Computed values

the Si dangling bond backed by Si_2O, with added SH, in the interface region of Al₂O₃ on a Si(001) substrate (0.6 Å into the Si from interface 2, the lower (001) face of Si against Al2O3) was studied in DFT (r2SCAN) (remark: one site in one model; the passivant also bonds to other atoms; this method missed its lab check), where its S-H bond length, charge state 0 equals 1.350 angstrom, its harmonic ν(S-H) at charge state 0 equals 2613 1/cm, its S-H stretch wavenumber with anharmonic correction, charge 0 equals 2510 1/cm, its harmonic ν(S-D) at q = 0 equals 1876 1/cm and its anharmonic S-deuterium stretching vibrational frequency in the 0 charge state equals 1823 1/cm.